formula & system & method & remark & result \\
\hline
vacuum-separated ZrO$_{2}$ (001) slab containing 6 cation planes and constructed from the antipolar orthorhombic structure (space group Pbca) & orientation given for a 10.1 × 5.3 × 5.1 Å bulk cell, top and bottom each with 2 × (O exchanged for 2 F) per 53 Å² & r²SCAN+rVV10 & not checked against measurements & out-of-plane distance between metal-ion layers 1 and 2, numbered from each free surface and averaged over the two 2.476 Å; out-of-plane distance between metal-ion layers 2 and 3, numbered from each free surface and averaged over the two 2.538 Å; out-of-plane distance between metal-ion layers 3 and 4, numbered from each free surface and averaged over the two 2.534 Å \\
substrate-free Hf$_{0.5}$Zr$_{0.5}$O$_{2}$ film with a thickness of 8 cation layers, cut parallel to the (101) plane of the polar Pca21 crystal & c is the polar axis, cation planes alternate between Hf and Zr, top and bottom surfaces each carry 1 excess O as peroxide per cell (37 Å²) & r²SCAN+rVV10 & not checked against measurements; it may have no barrier to the lower form; only metastable & interplanar spacing of cation planes 1 and 2, indexed from the surface the polarization points toward 1.363 Å; interplanar spacing of cation planes 2 and 3, indexed from the surface the polarization points toward 2.064 Å; interplanar spacing of cation planes 3 and 4, indexed from the surface the polarization points toward 1.710 Å; interplanar spacing of cation planes 4 and 5, indexed from the surface the polarization points toward 1.837 Å; interplanar spacing of cation planes 5 and 6, indexed from the surface the polarization points toward 1.836 Å; interplanar spacing of cation planes 6 and 7, indexed from the surface the polarization points toward 1.894 Å \\
substrate-free HfO$_{2}$ film with a thickness of 2 cation layers, cut parallel to the (001) plane of the polar Pca21 crystal & c as the polar axis, uptake of 2 H$_{2}$O per surface in a 26 Å² cell & r²SCAN+rVV10 & not checked against measurements; it may have no barrier to the lower form; only metastable & interplanar spacing of cation planes 1 and 2, indexed from the surface the polarization points toward 2.598 Å \\
unsupported ultrathin film of rutile-phase TiO$_{2}$ (P42/mnm) consisting of 6 cation planes parallel to (100) & (2×2) surface cell of 54 Å², 5 HF adsorbed per side & r²SCAN+rVV10 & not checked against measurements & out-of-plane distance between metal-ion layers 1 and 2, numbered from each free surface and averaged over the two 2.295 Å; out-of-plane distance between metal-ion layers 2 and 3, numbered from each free surface and averaged over the two 2.308 Å; out-of-plane distance between metal-ion layers 3 and 4, numbered from each free surface and averaged over the two 2.292 Å \\